Simulation summary

Q: What does ωB97M-V/SMD//B3LYP-D4 give for the aqueous oxidation of the Si-Si bond of Si(SiH3)(OH)2-SiH3 (a cluster model of silicon) by peracetic acid with HF (1 mol dm⁻³ preassociated etchant, 3 further water molecules treated explicitly, oxidation in more than one elementary step) (remark: this method missed its lab check; the change with temperature is unreliable)?
A: The largest free energy barrier at 80 °C measured from the reactants or any preceding minimum is 91.2 kJ mol⁻¹ and the log10 of the Eyring rate constant per bond (s⁻¹) at 80 °C and 1 M preassociated etchant is -0.6.

Q: What does ωB97M-V/SMD//B3LYP-D4 give for the oxidation of the Si-Sn bond in the SiGeSn cluster model Si(OH)3-SnH3 by aqueous peracetic acid (reactants plus 3 explicit H2O, etchant conc. 1 M, multistep oxidative route) (remark: this method missed its lab check; the change with temperature is unreliable)?
A: The largest free energy barrier at 80 °C measured from the reactants or any preceding minimum is 73.8 kJ mol⁻¹ and the log10 of the per-bond transition state theory rate in s⁻¹ at 80 °C in 1 M etchant is 1.9.

Task: estimate the ωB97M-V/SMD//B3LYP-D4 result for Si–O bond cleavage by H3PO4 in the low-k organosilicate cluster model Si(OSiH3)(CH3)2-OSiH3 in aqueous solution (1 M etchant, +3 explicit H2O, direct reaction, no adduct formed) (remark: this method missed its lab check; the change with temperature is unreliable).
Answer: largest free energy barrier at 80 °C measured from the reactants or any preceding minimum 105.8 kJ mol⁻¹, log10 of the per-bond transition state theory rate in s⁻¹ at 80 °C in 1 M etchant -2.8, largest free energy barrier at 160 °C measured from the reactants or any preceding minimum 122.9 kJ mol⁻¹ and log10 of the per-bond transition state theory rate in s⁻¹ at 160 °C in 1 M etchant -1.9

Task: estimate the ωB97M-V/SMD//B3LYP-D4 result for Si-C bond breaking by OH⁻ in the water-solvated SiF3-CH3 cluster model of a low-permittivity organosilicate (microsolvated by 4 extra waters, 1 mol/L etchant, associative route) (remark: this method missed its lab check; the change with temperature is unreliable).
Answer: largest free energy barrier at 80 °C measured from the reactants or any preceding minimum 137.0 kJ mol⁻¹ and log10 of the per-bond transition state theory rate in s⁻¹ at 80 °C in 1 M etchant -7.4

Q: What does ωB97M-V/SMD//B3LYP-D4 give for the aqueous cleavage of the Si-H bond of Si-H at a corner of a ten-atom cage cut from silicon and capped with H, as on a (111) face (a cluster model of silicon) by water (associative mechanism, in pure water, 3 extra water molecules treated explicitly) (remark: this method missed its lab check; the change with temperature is unreliable)?
A: The largest free energy barrier at 80 °C measured from the reactants or any preceding minimum is 158.3 kJ mol⁻¹, the per-bond log10 TST rate (rate in s⁻¹) in water alone at T = 80 °C is -10.5, the largest free energy barrier at 160 °C measured from the reactants or any preceding minimum is 172.6 kJ mol⁻¹ and the per-bond log10 TST rate (rate in s⁻¹) in water alone at T = 160 °C is -7.9.

Task: estimate the ωB97M-V/SMD//B3LYP-D4 result for the reaction of Si(SiH3)F2-SiH3 with H2O2/HCl in water (Si-Si bond oxidation, silicon cluster model) (1 mol dm⁻³ preassociated etchant, 3 further water molecules treated explicitly, oxidation in more than one elementary step) (remark: this method missed its lab check; the change with temperature is unreliable).
Answer: largest free energy barrier at 80 °C measured from the reactants or any preceding minimum 87.1 kJ mol⁻¹ and log10 of the Eyring rate constant per bond (s⁻¹) at 80 °C and 1 M preassociated etchant 0.0

Q: What does ωB97M-V/SMD//B3LYP-D4 give for the cleavage of the Si-N bond in SiH(OH)2-NHSiH3 (a Si3N4 model cluster) by aqueous F⁻ (microsolvated by 3 extra waters, 1 mol/L etchant, associative route) (remark: this method missed its lab check; the change with temperature is unreliable; ωB97M-V's Si-N barriers are far below those from measured etch rates)?
A: The largest free energy barrier at 80 °C measured from the reactants or any preceding minimum is 76.9 kJ mol⁻¹ and the log10 of the per-bond transition state theory rate in s⁻¹ at 80 °C in 1 M etchant is 1.5.

Task: estimate the ωB97M-V/SMD//B3LYP-D4 result for the aqueous cleavage of the Si-F bond of SiF3-F by HO2⁻ (keeping its O-O bond) (microsolvated by 3 extra waters, 1 mol/L etchant, associative route) (remark: this method missed its lab check; the change with temperature is unreliable).
Answer: Gibbs free energy barrier at 80 °C (largest rise from the reactants or any preceding minimum, including off-path minima) 67.2 kJ mol⁻¹ and log10 of the per-bond transition state theory rate in s⁻¹ at 80 °C in 1 M etchant 2.9

Task: estimate the ωB97M-V/SMD//B3LYP-D4 result for the wet-etch reaction in which liquid water breaks the Si-Si bond of silicon modeled as a SiF3-Si(SiH3)3 cluster (associative mechanism, in pure water, 3 extra water molecules treated explicitly) (remark: this method missed its lab check; the change with temperature is unreliable).
Answer: largest free energy barrier at 80 °C measured from the reactants or any preceding minimum 78.9 kJ mol⁻¹, per-bond log10 TST rate (rate in s⁻¹) in water alone at T = 80 °C 1.2, largest free energy barrier at 160 °C measured from the reactants or any preceding minimum 93.3 kJ mol⁻¹ and per-bond log10 TST rate (rate in s⁻¹) in water alone at T = 160 °C 1.7

Task: estimate the ωB97M-V/SMD//B3LYP-D4 result for the aqueous cleavage of the Si-Si bond of Si(SiH3)F2-SiH3 (a cluster model of silicon) by HF (1 further explicit water, etchant at 1 mol/L, direct path with no adduct) (remark: this method missed its lab check; the change with temperature is unreliable).
Answer: largest free energy barrier at 80 °C measured from the reactants or any preceding minimum 122.1 kJ mol⁻¹ and log10 of the per-bond transition state theory rate in s⁻¹ at 80 °C in 1 M etchant -5.2

Task: estimate the ωB97M-V/SMD//B3LYP-D4 result for the aqueous cleavage of the Ge-Ge bond of GeH(GeH3)(OH)-GeH3 (a cluster model of germanium) by water (3 further explicit waters, in pure water, direct path with no adduct) (remark: this method missed its lab check; the change with temperature is unreliable; ωB97M-V's barriers for Ge and SiGe are far above those from measured etch rates).
Answer: largest free energy barrier at 80 °C measured from the reactants or any preceding minimum 150.1 kJ mol⁻¹, per-bond log10 TST rate (rate in s⁻¹) in water alone at T = 80 °C -9.3, largest free energy barrier at 160 °C measured from the reactants or any preceding minimum 162.6 kJ mol⁻¹ and per-bond log10 TST rate (rate in s⁻¹) in water alone at T = 160 °C -6.6

Task: estimate the ωB97M-V/SMD//B3LYP-D4 result for Ge-H bond scission by HF in GeH(GeH3)F-H (a Ge model cluster) in water (microsolvated by 3 extra waters, 1 mol/L etchant, associative route) (remark: this method missed its lab check; the change with temperature is unreliable; ωB97M-V's barriers for Ge and SiGe are far above those from measured etch rates).
Answer: largest free energy barrier at 80 °C measured from the reactants or any preceding minimum 135.7 kJ mol⁻¹ and log10 of the per-bond transition state theory rate in s⁻¹ at 80 °C in 1 M etchant -7.2

Q: What does ωB97M-V/SMD//B3LYP-D4 give for the aqueous cleavage of the Ge-N bond of Ge(OH)3-NHGeH3 (a cluster model of germanium oxynitride) by F⁻ (microsolvated by 3 extra waters, 1 mol/L etchant, associative route) (remark: this method missed its lab check; the change with temperature is unreliable)?
A: The largest free energy barrier at 80 °C measured from the reactants or any preceding minimum is 62.1 kJ mol⁻¹ and the log10 of the per-bond transition state theory rate in s⁻¹ at 80 °C in 1 M etchant is 3.7.

Q: What does ωB97M-V/SMD//B3LYP-D4 give for the aqueous oxidation of the Ge-Si bond of GeH3-SiH3 (a cluster model of SiGe) by peracetic acid (3 further explicit waters, etchant at 1 mol/L, one-step oxidation) (remark: this method missed its lab check; the change with temperature is unreliable; ωB97M-V's barriers for Ge and SiGe are far above those from measured etch rates)?
A: The largest free energy barrier at 80 °C measured from the reactants or any preceding minimum is 122.9 kJ mol⁻¹ and the log10 of the per-bond transition state theory rate in s⁻¹ at 80 °C in 1 M etchant is -5.3.

Task: estimate the ωB97M-V/SMD//B3LYP-D4 result for the aqueous cleavage of the Ge-Ge bond of Ge(GeH3)(OH)2-GeH3 (a cluster model of germanium) by water (helped by NH3) (3 further explicit waters, etchant at 1 mol/L, associative path) (remark: this method missed its lab check; the change with temperature is unreliable; ωB97M-V's barriers for Ge and SiGe are far above those from measured etch rates).
Answer: largest free energy barrier at 80 °C measured from the reactants or any preceding minimum 117.4 kJ mol⁻¹ and log10 of the per-bond transition state theory rate in s⁻¹ at 80 °C in 1 M etchant -4.5

Task: estimate the ωB97M-V/SMD//B3LYP-D4 result for the aqueous reaction Si(CH3)2(OH)-OSi(OH)3 + H2O (Si–O cleavage, low-k organosilicate cluster model) (associative mechanism, in pure water, 3 extra water molecules treated explicitly) (remark: this method missed its lab check; the change with temperature is unreliable).
Answer: largest free energy barrier at 80 °C measured from the reactants or any preceding minimum 140.2 kJ mol⁻¹, per-bond log10 TST rate (rate in s⁻¹) in water alone at T = 80 °C -7.9, largest free energy barrier at 160 °C measured from the reactants or any preceding minimum 155.8 kJ mol⁻¹ and per-bond log10 TST rate (rate in s⁻¹) in water alone at T = 160 °C -5.8